Simulation summary

compound & theory & nearest surface Cu distance from adsorbate C [Å] & longest C-H bond length in the adsorbate [Å] & longest C–C bond in the adsorbed species [Å] \\
\hline
CH$_2$CHCH on the (111) surface of copper & rev-vdW-DF2 & 1.97 & 1.11 & 1.45 \\